Calculated properties

monoclinic SrNb$_{2}$O$_{6}$(010) with a cubic SrTiO$_{3}$(110) overlayer; r²SCAN+rVV10; work of separation: 2.05 J/m2; shortest interatomic distance across the interface: 2.00 Å; interfacial dipole: 0.225 eV
Fm-3m Al(100) on Ia-3 In2O3(110); r²SCAN+rVV10; shortest interatomic distance across the interface: 1.77 Å; interfacial dipole: 0.398 eV
cubic PdCu$_{3}$(100) on cubic CuI(100), lattice match 2; r²SCAN+rVV10 with HSE06 band edges (remark: this method failed a lab check: a barrier's change between two metals on one substrate); Schottky barrier Φ$_{n}$: 2.01 eV; Schottky barrier Φ$_{p}$: 0.542 eV
rhombohedral RbErO$_{2}$(0001)/trigonal CaMg$_{2}$N$_{2}$(0001) heterointerface; r²SCAN+rVV10 with HSE06 band edges (remark: 4f levels left out); valence band offset ΔE$_{v}$ (positive if lower in CaMg$_{2}$N$_{2}$): 0.905 eV; conduction band offset ΔE$_{c}$ (positive if lower in CaMg$_{2}$N$_{2}$): 2.69 eV
hexagonal TaSi$_{2}$(0001) on α-GaF$_{3}$(0001); r²SCAN+rVV10 with HSE06 band edges (remark: this method failed a lab check: a barrier's change between two metals on one substrate); Schottky barrier Φ$_{n}$: 1.88 eV; Schottky barrier Φ$_{p}$: 5.88 eV
I41/amd YPO4(110) on P42/mmc PtS(110); r²SCAN+rVV10 with HSE06 band edges; valence band offset ΔE$_{v}$ (positive if lower in PtS): -3.39 eV; conduction band offset ΔE$_{c}$ (positive if lower in PtS): 2.92 eV
trigonal SrMg$_{2}$As$_{2}$(10$\bar{1}$1)/cubic ZrO$_{2}$(110) heterointerface; r²SCAN+rVV10 with HSE06 band edges; valence band offset ΔE$_{v}$ (positive if lower in ZrO$_{2}$): 3.07 eV; conduction band offset ΔE$_{c}$ (positive if lower in ZrO$_{2}$): -0.0661 eV
bcc Cr(110) on t-ZrO$_{2}$(100); r²SCAN+rVV10 with HSE06 band edges (remark: this method failed a lab check: a barrier's change between two metals on one substrate); Schottky barrier Φ$_{n}$: 0.610 eV; Schottky barrier Φ$_{p}$: 5.08 eV
tetragonal MgF$_{2}$(100)/tetragonal Ba$_{2}$SnO$_{4}$(001) heterointerface; r²SCAN+rVV10 with HSE06 band edges; valence band offset ΔE$_{v}$ (positive if lower in Ba$_{2}$SnO$_{4}$): -4.52 eV; conduction band offset ΔE$_{c}$ (positive if lower in Ba$_{2}$SnO$_{4}$): 0.689 eV
I41/amd TiO2(101) on F-43m InP(110); r²SCAN+rVV10; work of separation: 0.181 J/m2; shortest interatomic distance across the interface: 1.63 Å; interfacial dipole: 0.907 eV
R-3c Al2O3(01-12) on R-3m CdCN2(01-12); r²SCAN+rVV10; work of separation: 1.04 J/m2; shortest interatomic distance across the interface: 1.98 Å; interfacial dipole: 0.996 eV
Ru(0001)–Zr-terminated orthorhombic perovskite-type CaZrO$_{3}$(010) interface; r²SCAN+rVV10 (remark: this method failed a lab check: a work of adhesion's change between two substrates); work of separation: 1.67 J/m2; adhesion energy W$_{ad}$ (capped at twice the metal's surface energy): 1.67 J/m2; Young's contact angle: 119 degrees
tetragonal AuI(001) with a hexagonal TaSi$_{2}$(0001) overlayer; r²SCAN+rVV10; shortest interatomic distance across the interface: 2.78 Å; interfacial dipole: -0.173 eV
B1 MgO(100)/tetragonal SnO$_{2}$(110) heterointerface; r²SCAN+rVV10 with HSE06 band edges; valence band offset ΔE$_{v}$ (positive if lower in SnO$_{2}$): 0.921 eV; conduction band offset ΔE$_{c}$ (positive if lower in SnO$_{2}$): 4.76 eV
interface of Ga$_{0.9375}$Al$_{0.0625}$N with Ga$_{0.375}$Al$_{0.625}$N, coherently strained to (0001)-oriented AlN; HSE06 + spin-orbit coupling (remark: this method failed a lab check: barrier for holes); valence band offset ΔE$_{v}$ (positive if lower in Ga0.375Al0.625N): 0.540 eV
Fm-3m Ag(100) on F-43m ZnTe(100); r²SCAN+rVV10 with HSE06 band edges (remark: this method failed a lab check: a barrier's change between two metals on one substrate); Schottky barrier Φ$_{n}$: 1.28 eV; Schottky barrier Φ$_{p}$: 0.755 eV